Simulation summary

formula & symmetry & theory & remark & mixing enthalpy with respect to Cm TiPtSe$_{2}$Te$_{2}$ and Cm TiPtS$_{2}$Te$_{2}$ [meV atom⁻¹] \\
\hline
Ti$_{2}$Pt$_{2}$SeS$_{3}$Te$_{4}$ & P1, no. 1 & MACE-MPA-0 (machine-learned potential) & doubtful: it includes the strain energy of another functional's geometry & -5.738 \\
Ti$_{2}$Pt$_{2}$Se$_{3}$STe$_{4}$ & P1, no. 1 & MACE-MPA-0 (machine-learned potential) & doubtful: it includes the strain energy of another functional's geometry & -4.272 \\